tetragonal Sr2CaBN3 (No. 123) / r2SCAN, of the electrons alone, at long wavelengths / birefringence 0.451 / refractive index 2.246